Simulation summary

1. the gas-phase dissociative electron attachment e⁻ + Mo(O)Me → MoMe + O⁻: B2GP-PLYP-D3(BJ)//ωB97X-D3(BJ) (remark: not checked against measurements) thermochemical reaction threshold ΔE(0 K) 4.86 eV
2. the gas-phase ion-pair formation e⁻ + RhCl(CO) → RhCl⁻ + CO⁺ + e⁻: PBE0-D3(BJ)//ωB97X-D3(BJ) (remark: not checked against measurements; a ground state's spin is unsure) thermochemical reaction threshold ΔE(0 K) 14.56 eV
3. the gas-phase dissociative ionization e⁻ + HfCpH → HfH + Cp⁺ + 2 e⁻: r²SCAN-D4//ωB97X-D3(BJ) (remark: not checked against measurements; a ground state's spin is unsure; a structure keeps a stray imaginary mode) thermochemical reaction threshold ΔE(0 K) 12.75 eV
4. gas-phase ion-pair formation e⁻ + CoCp(CO) → CoCp⁻ + CO⁺ + e⁻: CCSD(T)//ωB97X-D3(BJ) (remark: not checked against measurements; some of this molecule's thresholds have a large triples correction; a structure keeps a stray imaginary mode) thermochemical reaction threshold ΔE(0 K) 15.24 eV
5. the gas-phase ion-pair formation e⁻ + triaz → (CH3)2CHNNN⁻ + iPr⁺ + e⁻, parent molecule: the neutral radical of the 1,3-diisopropyltriazenido ligand: ωB97M-V//ωB97X-D3(BJ) (remark: not checked against measurements) thermochemical reaction threshold ΔE(0 K) 7.85 eV
6. electron-impact fragmentation of GaHCl gas into the cation GaH⁺ and the atomic anion Cl⁻: PBE0-D3(BJ)//ωB97X-D3(BJ) (remark: not checked against measurements) thermochemical reaction threshold ΔE(0 K) 7.85 eV
7. the gas-phase dissociative ionization e⁻ + HfCp(OMe)3 → Hf(OMe)3⁺ + Cp + 2 e⁻: ωB97M-V//ωB97X-D3(BJ) (remark: not checked against measurements) thermochemical reaction threshold ΔE(0 K) 10.16 eV
8. the gas-phase dissociative ionization e⁻ + CuCl → Cu + Cl⁺ + 2 e⁻: PBE0-D3(BJ)//ωB97X-D3(BJ) (remark: not checked against measurements) thermochemical reaction threshold ΔE(0 K) 16.59 eV
9. the gas-phase dissociative ionization e⁻ + Cu(nacnac)(PH3) → Cu(PH3) + nacnac⁺ (rearranged) + 2 e⁻, nacnac: N,N'-dimethyl-2,4-pentanediiminato: r²SCAN-D4//ωB97X-D3(BJ) (remark: not checked against measurements) thermochemical reaction threshold ΔE(0 K) 8.82 eV
10. gas-phase dissociative ionization e⁻ + SiMe3Br → SiMe2Br⁺ + CH3 + 2 e⁻: PBE0-D3(BJ)//ωB97X-D3(BJ) (remark: not checked against measurements) thermochemical reaction threshold ΔE(0 K) 10.50 eV
11. electron-impact fragmentation of RuO<sub>4</sub> gas into the cation RuO<sub>3</sub>⁺ and the atomic anion O⁻: CCSD(T)//ωB97X-D3(BJ) (remark: not checked against measurements; some of this molecule's thresholds have a large triples correction; spin-contaminated) thermochemical reaction threshold ΔE(0 K) 13.46 eV
12. the gas-phase dissociative ionization e⁻ + SnH3Me → SnH3 + CH3⁺ + 2 e⁻: CCSD(T)//ωB97X-D3(BJ) (remark: not checked against measurements) thermochemical reaction threshold ΔE(0 K) 12.73 eV